crystal & case & theory & remark & energy barrier from the initial state to the transition state [eV] & reverse energy barrier [eV] & EFS − EIS [eV] \\
\hline
regular Si-O bond near the interface of SiO2 on the polar faces of 4H-SiC (model 3) & 0.2 Å into the amorphous SiO2 from interface 1, the Si face, (0001), of 4H-SiC against SiO2, total charge 0, reaction: Si-O + H2 → Si-H + H-O & r2SCAN+rVV10 & one path at one site in one model; not checked against measurements & 2.07 & 1.83 & 0.24 \\